Calculated properties

Q: What does GGA-PBEsol give for MoSiC2 (#31)?
A: The frequency of the lowest Γ-point optical mode (negative values denote imaginary frequencies) is 80.08 cm⁻¹.

Task: estimate the B1WC result for Rb2LiInF6 (#225).
Answer: frequency of the lowest Γ-point optical mode (negative values denote imaginary frequencies) 92.75 cm⁻¹

Task: estimate the HISS result for YV2Ga2 (#139).
Answer: frequency of the lowest Γ-point optical mode (negative values denote imaginary frequencies) 148.2 cm⁻¹

Q: What does GGA-PBEsol give for TiNbSb (I4/mmm)?
A: The frequency of the lowest Γ-point optical mode (negative values denote imaginary frequencies) is 93.57 cm⁻¹.

Task: estimate the GGA-PBEsol result for Mo2IrSi3 (#123).
Answer: frequency of the lowest Γ-point optical mode (negative values denote imaginary frequencies) 57.93 cm⁻¹

Task: estimate the SOGGA11 result for TaAs (tantalum arsenide) (#109) ([001] axis strained uniaxially by +1%).
Answer: frequency of the lowest Γ-point optical mode (negative values denote imaginary frequencies) 114.9 cm⁻¹

Task: estimate the GGA-PBEsol result for AuGaTe2 (#122) (+3.6% [110] uniaxial strain, lateral dimensions fixed).
Answer: frequency of the lowest Γ-point optical mode (negative values denote imaginary frequencies) 23.98 cm⁻¹

Q: What does GGA-PBEsol give for AgAl2B6 (#191)?
A: The frequency of the lowest Γ-point optical mode (negative values denote imaginary frequencies) is 127.5 cm⁻¹, the basal-plane ρ_e-ph at 300 K is 17.18 μΩ-cm, the phonon contribution to the c-axis resistivity at 300 K is 9.202 μΩ-cm, the EPC constant λ is 0.599 and the conduction-electron mean free path at 300 K is 10.36 nm.

Task: estimate the r²SCAN result for Cs2LuAgBr6 (#225).
Answer: frequency of the lowest Γ-point optical mode (negative values denote imaginary frequencies) 11.69 cm⁻¹

Task: estimate the GGA-PBEsol result for Mg2HgO3 (#15).
Answer: frequency of the lowest Γ-point optical mode (negative values denote imaginary frequencies) -63.78 cm⁻¹

Q: What does PET-OMat-S (machine-learned potential) give for CdCo3O4 (#115) (remark: not the ground state)?
A: The frequency of the lowest Γ-point optical mode (negative values denote imaginary frequencies) is 66.63 cm⁻¹.

Task: estimate the r²SCAN result for NaAg3ZrSe4 (#215) (-2% biaxial strain parallel to (111)).
Answer: frequency of the lowest Γ-point optical mode (negative values denote imaginary frequencies) 32.46 cm⁻¹, ε_∞ (isotropic average) 5.292 and static refractive index n(0) averaged over directions 2.300